Computed values

Cu2 Ni3 (R-3m), (10-11) facet, 8.5 Å thick; DFT-r2SCAN; workfunction: 4.56 eV
Au1 In1 Te2 (Pccm), 2D sheet, 4-layer slab; HSE06+D3; electron affinity: 4.24 eV
Hf2 Ni1 Zr1 (P4/mmm); DFT-r2SCAN; cell parameter a: 3.188 Å; cell parameter along the c axis: 7.498 Å
AlN (Fm-3m), Fe substituting for Al, 1 in 16; DSH (remark: doubtful: the run may have ended in a false, metastable or unconverged electronic or spin state); calculated widest band gap in the vicinity of the Fermi level: 3.019 eV; calculated electronic gap between occupied and empty levels: 3.019 eV; net spin magnetization integrated over the cell: 1 Bohr magnetons; largest on-site spin moment: 1.099 Bohr magnetons; vs experiment: undoped AlN (wurtzite, P63mc): band gap = 6.2 eV (298 K)
Cl3 F1 Rb2 V1 (Immm); DFT-PBEsol (remark: not the ground state); ΔEf: -1.89 eV/atom
plumbous oxide (P212121), (100) facet, 7.9 Å thick; GAM; ionization energy: 4.42 eV
In2 Ir1 Rh1 (P4/mmm), Ag_{Rh} center, 1-in-8 replacement; DFT-PBEsol; DOS near EF (about ±0.4 eV): 0.455 states/eV per atom
Ca2 Cr1 O7 P1 (Cm); TM; largest on-site spin moment: 0.868 Bohr magnetons
Cu3Ge (P63/mmc), Ni substituting for Cu, 1 in 18; AM05 (remark: doubtful: it includes the strain energy of another functional's geometry); substitution energy E_sub: -0.30 eV
Ag2 Cd1 Se1 Si1 Te3 (Cm), (010) facet, 13.1 Å thick; HISS+SOC; ionization energy: 5.86 eV
RhTeS2 (R-3m), (11-20) surface, 7.1 Å film; r²SCAN+D3(BJ)-ATM+SOC; workfunction: 5.10 eV
P2 Pd7 Sc1 (I4/mmm), Va_{P} (q = 0) center, 30-atom supercell; N12; DOS near EF (about ±0.4 eV): 0.364 states/eV per atom
In2 N1 Sc6 (Fm-3m), (111) facet, 10.3 Å thick; r²SCAN+SOC; workfunction: 3.90 eV
Cs1 F6 La1 Rb2 (C2/m); DFT-PBEsol; Hill shear modulus: 8.62 GPa; isotropic Young's modulus in the Voigt–Reuss–Hill (VRH) scheme: 23.19 GPa; Hill-averaged Poisson ratio: 0.345; longitudinal acoustic velocity (polycrystalline average): 3.065 km/s; vt (polycrystal): 1.492 km/s
Br2 Cl1 Cs3 (P-3m1), (10-10) facet, 13.0 Å thick; DFT-HSE06; ionization energy: 5.58 eV
Ga3Al3N4P2 (P-4m2), C substituting for P, 1 in 8; DFT-HSE06 (remark: doubtful: it includes the strain energy of another functional's geometry); substitution energy E_sub: 1.00 eV
uranium monoarsenide (Pm-3m), Va_{U} (q = 0) center, 32-atom supercell; DFT-PBEsol; mean outward displacement of first-shell atoms from the defect site: 0.036 Å; largest displacement magnitude among host-lattice atoms: 0.196 Å
Cu1 Rh1 Se4 (P2/m), Fe_{Cu} center, 1-in-4 replacement; WC (remark: doubtful: it includes the strain energy of another functional's geometry); substitution energy E_sub: 0.12 eV
Br1 Li1 O2 Po1 (P21/m), (010) facet, 6.1 Å thick; HSEsol; calculated energy gap: 3.83 eV
RuCo7Ni4 (P3m1), Pd substituting for Ni (site 4 of 4), 25% Pd; DFT-r2SCAN; DOS near EF (about ±0.4 eV): 0.895 states/eV per atom; near-EF spin polarization: -53.31 %; net spin magnetization integrated over the cell: 15.08 Bohr magnetons; largest on-site spin moment: 1.949 Bohr magnetons
Hf1 Se3 Tl2 (P21/m), 2D sheet, 1L; HISS+SOC; calculated energy gap: 1.39 eV
diamond-cubic Ge (Fd-3m), Pd substituting for Ge, 1 in 54; GFN1-xTB (tight binding); calculated electronic gap between occupied and empty levels: 0.000 eV
ordered Hf0.25Zr0.75S2 (R-3m), 2D sheet, 3-layer slab; TASK; electron affinity: 5.04 eV
Nb6FeAs2 (P31m); rMGGAC; DOS near EF (about ±0.4 eV): 0.646 states/eV per atom
full-Heusler CrCo2Ge, (110) facet, 8.0 Å thick; DFT-r2SCAN; magnetic moment: 1.01 μ_B/atom
Ta2TeSe2 (Pm); PET-OMat-S (machine-learned potential); elastic-constant Debye temperature TD: 187.6 K
CoPt8 (I4/mmm), (100) surface, 12.4 Å film; EAM (force field); surface formation energy: 2.54 J/m^2
ordered MoGe0.75Si1.25 (P4mm); r²SCAN+D3(BJ)-ATM; DOS near EF (about ±0.4 eV): 0.125 states/eV per atom
Ga4 La3 Y1 (P4/mmm), La_{Y} (q = 0) center, 32-atom supercell; r²SCAN+SOC; DOS near EF (about ±0.4 eV): 0.541 states/eV per atom
ditantalum pentoxide (Pmmn), Cr_{Ta} center, 12.5% Cr-doped; GW (G₀W₀@r²SCAN); calculated widest band gap in the vicinity of the Fermi level: 2.745 eV; calculated electronic gap between occupied and empty levels: 2.745 eV; vs experiment: undoped Ta2O5 (phase not stated): band gap = 4.0 eV
Au1 Pt1 (Cmmm), (100) facet, 8.3 Å thick; DFT-HSE06 (remark: doubtful); DOS near EF (about ±0.2 eV): 0.509 states/eV per atom
Ga3 In3 S2 Te4 (Cm), Se_{S} center (site 1 of 2), 1-in-6 replacement; r²SCAN+D3(BJ); substitution energy E_sub: 0.11 eV